1. wurtzite GaN doped with O (6.25% of anion sites), charge-compensated by cation vacancies (2.08% of cation sites), free of stress, Ga47N45O3 per cell, easiest unconstrained route found for 180° polarization switching in 48 formula units: r2SCAN+rVV10 (remark: not checked against measurements) transition-state energy for polarization switching, relative to the initial polar state 112.3 meV per formula unit
2. polar Pca2₁ phase of Hf0.5Zr0.5O2 with 25 cat.% Ce, stress-free, one Hf12Zr12Ce8O64 SQS, homogeneous ferroelectric reversal along the tetragonal-mediated path: r2SCAN+rVV10 (remark: not checked against measurements) transition-state energy for polarization switching, relative to the initial polar state 14.8 meV per formula unit, E_reversed − E_initial (dopants fixed in place) -2.3 meV per formula unit, switched charge density along c divided by two (Ps) 39.7 μC cm⁻²
3. polar Pca2₁ phase of HfO2 with 18.8 cat.% Sn, 0 GPa, one Hf26Sn6O64 quasirandom supercell, lowest of the unconstrained ferroelectric switching paths found, 32 formula units: PBEsol (remark: not checked against measurements; the path passes a structure below both polar states; the saddle is unconfirmed; its saddle is one of uniform reversal) transition-state energy for polarization switching, relative to the initial polar state 28.9 meV per formula unit
4. Pca2₁ HfO2, (011) film, ε_biax = +1%, homogeneous ferroelectric switching, layer-swapping path (polar to spacer, spacer to polar): r2SCAN (remark: not checked against measurements) transition-state energy for polarization switching, relative to the initial polar state 87.0 meV per formula unit, switched charge density along c divided by two (Ps) 49.3 μC cm⁻²
5. ZrO2 (polar orthorhombic Pca2₁) doped with Gd on 6.25% of the cation sublattice and charge-balanced by vacancies on 1.56% of O sites, -2% biaxially strained (001) film, disorder represented by a single Zr30Gd2O63 SQS, concerted polarization flip along the tetragonal pathway: HSE06 on r2SCAN+rVV10 geometries (remark: not checked against measurements) transition-state energy for polarization switching, relative to the initial polar state 29.1 meV per formula unit
6. polar Pca2₁ phase of Hf0.5Zr0.5O2 with 6.25 cat.% Ti, stress-free, one Hf15Zr15Ti2O64 SQS, homogeneous ferroelectric reversal, oxygen shifting across the cation planes via the Pbcm phase: r2SCAN+rVV10 (remark: not checked against measurements) transition-state energy for polarization switching, relative to the initial polar state 135.2 meV per formula unit, E_reversed − E_initial (dopants fixed in place) 0.4 meV per formula unit, switched charge density along c divided by two (Ps) 68.4 μC cm⁻²
7. polar orthorhombic (Pca21) ZrO2 with Ce on 12.5% of the cation sites, with the dopants filling adjacent cation planes in turn, normal to the polar phase's a axis, stress-free, Zr28Ce4O64 cell, uniform polarization reversal through the tetragonal structure: r2SCAN+rVV10 (remark: not checked against measurements) transition-state energy for polarization switching, relative to the initial polar state 25.3 meV per formula unit, E_reversed − E_initial (dopants fixed in place) -0.1 meV per formula unit, switched charge density along c divided by two (Ps) 50.1 μC cm⁻²
8. Mg-Ta co-doped wurtzite AlN with 25% Mg and 12.5% Ta on the cation sites, (0001) thin film, 0% epitaxial strain, one Al30Mg12Ta6N48 SQS supercell, lowest unconstrained path found for ferroelectric switching of 48 f.u.: r2SCAN (remark: not checked against measurements) transition-state energy for polarization switching, relative to the initial polar state 60.0 meV per formula unit